## Cu (copper) [Fm-3m], decohesion at a (111) layer of rhenium atoms substituting for copper, 1 Re per 4 primitive in-plane unit cells (planar density 4.52 × 10¹⁴ cm⁻²), electrically neutral cell, fracture plane between layers initially 2.06 Å apart
PBEsol on rescaled r2SCAN geometries results
remark: not checked against measurements; may be of another magnetic state
change in the work of rigid separation from the pure host value, per rhenium atom: 0.54 eV
maximum traction under rigid separation (estimated at the r2SCAN peak-traction opening): 27.0 GPa
peak traction change Δσ_max/σ_max,0 relative to the pure crystal (estimated at the r²SCAN peak opening): 13.9 %